Computed values

PbCl2-type calcium difluoride (-3% [010] uniaxial strain) was studied in r2SCAN, where its electron band mass equals 1.21 m_e.

Within PBEsol, rhombohedral strontium aluminum tin oxide SrAl2SnO6 [R32, #155] is found to have a volume of 10.4 Å3/atom.

Within PW91, trigonal InB2N3 [P3m1, #156] (-3.6% [0001] uniaxial strain) is found to have a volume of 8.8 Å3/atom.

triclinic NaHZnP2O7 [P-1, #2] was studied in PBE, where its longest Na–neighbour distance in the first coordination sphere equals 2.830 angstrom.

KAgO [I4/mmm] (+3% shear strain between [110] and [001]) was studied in r2SCAN, where its strain energy equals 0.548 meV atom⁻¹ and its tangential stress equals 0.261 GPa.

Within SevenNet-0 (machine-learned potential), D022 NbAl3 [I4/mmm] (+3.6% uniaxial strain along [001]) is found to have a volume of 16.4 Å3/atom.

Within PBE, monoclinic indium aluminum nitride InAl2N3 [Cm, #8] is found to have an electron band mass of 0.22 m_e.

Ta5V5N12 [P321] was studied in PBEsol, where its magnetization M equals 0.09 μB/atom.